First-principles data

HfSn2GeO8 [Pmmm], +1.6% biaxial strain in the (100) plane, other dimensions held / r2SCAN meta-GGA / computed minimum direct energy gap 1.674 eV
LaYGeI2, isolated sheet, biaxial strain ε∥ = -1.5% / LDA (VWN) / computed minimum direct energy gap 0.359 eV